Computed values

According to r2SCAN+U, triclinic Cr$_{2}$O$_{7}$As [P1, #1] has a largest local moment of 2.31 μ_B, a spontaneous magnetization of 0.00 T and an energy change from FM to the most stable non-FM ordering of -1 meV per magnetic atom.
At the HSE06 hybrid DFT level, cubic PaTmBa$_{2}$O$_{6}$ [Fm$\bar{3}$m, #225] (remark: 4f levels left out) shows a computed E$_{g}$^dir of 5.88 eV.
According to r2SCAN meta-GGA, CeIn [Pm-3m] has a volume per atom of 29 Å³ per atom.
According to HSE06 hybrid DFT, trigonal ScCuP$_{2}$Se$_{6}$ [P$\bar{3}$1c, #163] has a computed bandgap of 1.7 eV.
At the r2SCAN meta-GGA level, orthorhombic Re$_{4}$SrP$_{2}$ [Cmmm, #65] shows a magnetic moment per atom of 0.0 μ_B/atom.
At the r2SCAN+U level, AgMnO2 [C2/m] shows a volume per atom of 13 Å³ per atom.
According to r2SCAN+rVV10, Tl2Cd2Hf3S9 [C2/m] has a volume per atom of 22 Å³ per atom.
According to r2SCAN+rVV10, tetragonal AlKTe$_{2}$ [I4/mcm, #140] has a G of 16 GPa and an E of 39 GPa.
At the r2SCAN meta-GGA level, Cu3Mn4ThO12 [Im-3] (transition: Curie) shows a magnetic disordering energy of 304 meV per spin, a retention of local moment size upon spin disordering of 93 % and a pressure change ΔP induced by magnetic disorder of -1.5 GPa.
At the DFT (PBE) level, Li2CrSb [I4/mmm] shows a largest local moment of 3.98 μ_B, a spontaneous magnetization of 0.00 T, an absolute value of the spin polarization at E$_{F}$ of 0.0 % and an energy change from FM to the most stable non-FM ordering of -11.6 meV per magnetic atom.
At the r2SCAN+rVV10 level, hexagonal Sc$_{3}$B$_{5}$C [P$\bar{6}$2m, #189] shows a volume per atom of 10 Å³ per atom.
At the r2SCAN+U level, rhombohedral FeHg$_{3}$F$_{6}$ [R$\bar{3}$, #148] shows a largest local moment of 4.02 μ_B, a spontaneous magnetization of 0.00 T and an energy change from FM to the most stable non-FM ordering of -2 meV per magnetic atom.
According to r2SCAN meta-GGA, tetragonal Cu$_{2}$Ac$_{2}$O$_{5}$ [P4$_{2}$/mmc, #131] has a magnetic moment per atom of 0.0 μ_B/atom.
At the r2SCAN meta-GGA level, monoclinic TcNbPbNaO$_{6}$ [Cm, #8] shows a volume per atom of 12 Å³ per atom.
According to r2SCAN meta-GGA, monoclinic Ni$_{5}$Li$_{2}$O$_{7}$ [C2/m, #12] has a ΔH$_{f}$ of -1.4 eV atom⁻¹.
At the r2SCAN+rVV10 level, cubic perovskite potassium trifluoromanganate [Pm$\bar{3}$m, #221] shows a magnetic moment per atom of 0.0 μ_B/atom.
According to r2SCAN meta-GGA, monoclinic Fe$_{3}$Zn$_{2}$Ag$_{5}$O$_{10}$ [C2/m, #12] has a ΔH$_{f}$ of -1.0 eV atom⁻¹.
According to r2SCAN meta-GGA, monoclinic Mn$_{6}$Y$_{2}$O$_{9}$ [C2/m, #12] has a ΔH$_{f}$ of -2.4 eV atom⁻¹.
At the r2SCAN meta-GGA level, cubic rubidium hexafluoroniobate(V) [Fm$\bar{3}$m, #225] shows a crystallographic density D$_{x}$ of 2.31 g cm⁻³, a decomposition energy ΔE$_{d}$ (compound minus competing phases) of 28 meV atom⁻¹ and a crystal binding energy relative to isolated atoms of 4.94 eV atom⁻¹.
At the HSE06 hybrid DFT level, rhombohedral silver(III) fluoride [R$\bar{3}$c, #167] shows a largest local moment of 0.90 μ_B and a spontaneous magnetization of 0.00 T.
At the HSE06 hybrid DFT level, germanane (germanium monohydride) [P$\bar{3}$m1, #164] shows a computed bandgap of 1.8 eV.
According to a learned potential, on a structure that the potential relaxed and DFT didn't, rhombohedral AlFe$_{3}$O$_{6}$ [R3m, #160] has an equilibrium volume V$_{0}$ from ML force field relaxation only (no DFT relaxation) of 10.16 Å³ per atom, a ΔE$_{f}$ with both energy and relaxation from an ML potential instead of DFT of -2.116 eV atom⁻¹ and a machine-learned force field energy above the hull of competing phases (MLFF-optimised geometry, not optimised by DFT) of 73 meV atom⁻¹.
At the r2SCAN meta-GGA level, orthorhombic B$_{3}$O$_{4}$F [Cmc2$_{1}$, #36] shows a crystallographic density D$_{x}$ of 3.00 g cm⁻³, a decomposition energy ΔE$_{d}$ (compound minus competing phases) of 54 meV atom⁻¹ and a crystal binding energy relative to isolated atoms of 6.42 eV atom⁻¹.
According to r2SCAN+U, YBiMn2O6 [R3] has a ΔH$_{f}$ of -2.3 eV atom⁻¹.